First-principles data

Calculations on a Ca₂PdCuAl₄(010) slab (Amm2, no. 38) (4.2-Å-thick slab) with DFT-HSE06 yield a computed band gap of 0.00 eV.
With vdW-DF2, we obtain for LaCoPdSb2 (P4/nmm) (remark: doubtful: it includes the strain energy of another functional's geometry) a formation energy of -0.39 eV per atom.
With rev-vdW-DF2, we obtain for MgSn₇O₈ (Amm2, no. 38) an electron effective mass of 0.46 electron masses.
Calculations on a two-dimensional structure of CdI₂ (R3̄m, no. 166) (2 ML) with HSE06+D3 yield a mean distance to the nearest neighbour of 3.002 Å, a height between the outermost atoms of 10.45 Å and a mean spacing of the layers of 7.028 Å.
Calculations on a LaSeF(112̄0) slab (P6₃/mmc, no. 194) (8.4-Å-thick slab) with TPSS (remark: doubtful: it includes the strain energy of another functional's geometry) yield a surface energy of 0.69 J/m².
Calculations on As substituting for Te (AsTe) in 1T-SiTe₂ (substitution level 1/36) with r2SCAN+rVV10 (remark: doubtful: it includes the strain energy of another functional's geometry) yield a substitution energy of 0.60 eV.
With DFT-PBEsol, we obtain for S substituting for Se (SSe) (6-fold site) in Y₄Se₃O₂ (C2/m, no. 12) (substitution level 1/9) a substitution energy of -0.67 eV.
Calculations on a Nb₈Mn(100) slab (I4/mmm, no. 139) (14.5-Å-thick slab) with DFT-r2SCAN yield a density of states within about 0.2 eV of the Fermi level of 0.998 states/eV per atom.